## Zr2N2Se in P63/mmc, under an applied pressure of 12 GPa
hybrid DFT (HSE06) results
computed band-gap energy: 1.14 eV

## CsRb3HFBr2 in Pm
DD-RSH-CAM results
computed band-gap energy: 6.64 eV

## TaSi2C3 in P3m1, ε = +2% along [0001], all other strain components zero
AM05 results
computed band-gap energy: 0.00 eV

## Ga3AlPAs3 in Pmm2, -3% biaxial strain in the (001) plane
DFT-PBEsol results
computed band-gap energy: 0.90 eV

## Sn2Ge2STe3 in R3m
hybrid DFT (HSE06) results
computed band-gap energy: 0.59 eV

## Mg2SeTe in P4/mmm
DFT (r2SCAN) results
computed band-gap energy: 1.28 eV

## Sr2CaSbCl3 in P4/mmm
HISS results
computed band-gap energy: 2.71 eV

## NbIrZn in P-62m
SG4 results
computed band-gap energy: 0.00 eV